1. monolayer AlInS3 in the α-In2Se3 structure with atomic sequence S–Al–S–In–S from bottom to top, AbBaC-stacked and polar, strained to the lattice of the polar form, which has its tetrahedral metal below: GGA-PBEsol (remark: not checked against measurements) energy relative to the polar form -5.72 meV per 5-atom cell